Pb15PdZr4Ti12O48 (Cm, #8) by r2SCANh → calculated bandgap 3.24 eV
Ti9Si5Te2 (P21/c, #14) by r²SCAN → shear modulus μ 80 GPa, elastic modulus (E) 198 GPa
KLi11Au6Sn6 (P-3m1, #164) by a learned potential, on slabs that it relaxed and DFT didn't → mean surface energy γ of the equilibrium morphology (slabs relaxed by ML force field, not by DFT) 0.66 J m-2, surface area share of the dominant form in the equilibrium morphology (slabs relaxed by ML potential, not DFT) 41 %, flatness of the equilibrium crystal shape from slabs relaxed with a machine-learning potential rather than DFT 1.67, elongation of the equilibrium crystal shape from slabs relaxed with a machine-learned potential rather than DFT 1, Wulff shape sphericity (MLIP-relaxed slabs, no DFT relaxation) 0.87
Hf2W3Al (P63/mmc, #194), (10-12) face by r²SCAN → γ_surf 2.77 J m-2
CaEu2As4 (Fdd2, #43) by r2SCAN+rVV10 → enthalpy of formation -1.19 eV atom⁻¹
NaSiSe2 (P-1, #2), (0 1 1) face by r2SCAN+rVV10 → γ_surf 0.34 J m-2
FeNi4Pt4Au2 (R-3m, #166) by r²SCAN → average volume per atom 14.1 Å3/atom
Mg4ZnO5 (C2/m, #12) by HSE06 → calculated direct gap Eg^dir 5.80 eV
Ca3GeSe2S2 (Cmc21, #36) by r2SCAN+rVV10 → enthalpy of formation -1.84 eV atom⁻¹
Sr16BeCr7W8O48 (I4/m, #87) by r2SCAN+U → enthalpy of formation -2.79 eV atom⁻¹
MnFeCo2Ni2GaGe (P-4m2, #115) by r²SCAN → shear modulus μ 82 GPa, elastic modulus (E) 212 GPa
Cu3Mo2O9 (Pnma), (102) surface by r²SCAN (remark: may be polar) → γ_surf 0.40 J m-2
La16Ni7VO24F16 (P1, #1) by r2SCAN+U → incompressibility 101 GPa
Nd6ScMg22 (R3m) by r²SCAN → incompressibility 41 GPa
Fe2Cr4O15 (C2, #5) by r2SCAN+U+rVV10 → average volume per atom 13.3 Å3/atom
Zn3CrN4 (Pmn21, #31) by HSE06 → calculated direct gap Eg^dir 2.56 eV
Ag9Au17Bi (Imm2, #44) by PBEsol → density 16.13 g/cm³, energy above the convex hull of competing phases 28 meV per atom, DOS at the Fermi level 0.25 per eV per atom
Ti16O31 (Imm2) by r²SCAN → incompressibility 177 GPa
BaIr2Be2 (I4/mmm, #139) by a learned potential, on a structure that the potential relaxed and DFT didn't → volume of the MLFF-optimized structure without DFT optimization 18.68 Å3/atom, MLIP formation energy (MLIP-relaxed structure, no DFT relaxation) -0.336 eV atom⁻¹, ML-potential decomposition energy (negative if stable, structure relaxed by the potential and not by DFT) 120 meV per atom
La4CoNi3Al4 (Pmc21, #26) by r2SCAN+rVV10 → net magnetization 0.00 Bohr magnetons per atom
ZrSb2 (I4/mcm, #140), (2 1 1) face by PBEsol → WF 4.69 eV
Hf2GaGe2Te (Cmcm, #63) by r2SCAN+rVV10 → enthalpy of formation -0.64 eV atom⁻¹
K4BaO(CN2)2 (C2/m, #12), (2 0 -1) face by r²SCAN → γ_surf 0.27 J m-2
La2Bi4O8Te (P4/mmm), (001) surface by r2SCAN+rVV10 → γ_surf 0.39 J m-2